formula	system	method	remark	result
amorphous BN with sp² bonding	reaction B-N + HBr → B-Br + H-N of one molecule with one B-N bond, one typical site with d(B–N) = 1.48 Å, CN(attacked B) = 3 N, CN(leaving N) = 3 B, ∠B–N–B = 105° and 108° to this bond, evaluated in the reactant complex	r²SCAN+rVV10	the glass is a bond-switching model	Bader charge on B at the site of attack 2.27 e; net Bader charge on the departing N -2.28 e; QTAIM charge of the molecule's Br atom -0.19 e; net atomic charge of the transferred H from Bader analysis 0.19 e
borosilicate glass with four B to 15 Si (modelled as Si30B8O72)	reaction B-O + H2 → B-H + H-O of one molecule with one B-O bond, at one 1.38 Å bond picked for a low product, with the attacked B bonded to 3 O, and the leaving O to 2 B at an angle of 130° to the bond, at the transition state	r²SCAN+rVV10	the glass is a bond-switching model	Bader charge on B at the site of attack 2.36 e; net Bader charge on the departing O -1.52 e; Bader charge of the molecule-derived attacking H -0.52 e; net atomic charge of the transferred H from Bader analysis 0.50 e
Si28B24N54C8H10 model of amorphous SiBCN with 8 at.% hydrogen	reaction B-N + CH3OH → B-OCH3 + H-N of one molecule with one B-N bond, reacting B–N bond of 1.45 Å, one selected for a low-lying TS, attacked B 3-fold coordinated by N, leaving N with 1 H and 2 B neighbours at 104° and 118° to the bond, product state	r²SCAN+rVV10	the glass is a bond-switching model; the attacked bond doesn't fully break	Bader charge on B at the site of attack 2.32 e; net Bader charge on the departing N -1.72 e; QTAIM charge of the molecule's O atom -1.37 e; net atomic charge of the transferred H from Bader analysis 0.48 e